Computed values

## tetragonal PbLi₂GeS₄ [I4̄2m]
PBE0 results
length of lattice vector a: 6.512 Å
cell parameter along the c axis: 7.849 Å
experiment: a = 6.522, c = 7.76 Å (tetragonal, 173 K)